Formula & Symmetry & Theory & Electronic density of states near the Fermi level (within about 0.4 eV) [states/eV per atom] & Spin polarization near the Fermi level [%] & Highest spin magnetic moment among all atomic sites [μ_B] \\
\hline
Co$_{4}$Rh$_{3}$ & R3m, No. 160 & MS-B86bl & 1.109 & -33.49 & 2.049 \\